At the HSE06 level, a neutral Ge vacancy (site 1 of 2) in YGe2TaO8 (space group I-4m2) (36-atom cell) (remark: doubtful) shows a calculated largest energy gap near the Fermi level of 2.563 eV.
According to r²SCAN, N substituting for O (next to 6 Ba) in Ba3NiO4 (space group R-3c) (1 in 16) has a total magnetization of the cell of 9 μ_B and a maximum local spin moment of 1.409 μ_B.
According to PBEsol, the (111) surface of HoIn3 (space group Pm-3m) (5.3 Å film) (remark: doubtful: the average over energy may be far from the value at the Fermi level itself, and can even change the other way) has a N(E) within ~0.2 eV of EF of 2.385 states/eV per atom.
At the HSE12 level, AlSc₂Si₂ (space group P4/mbm) shows a N(E) within ~0.4 eV of EF of 0.257 states/eV per atom.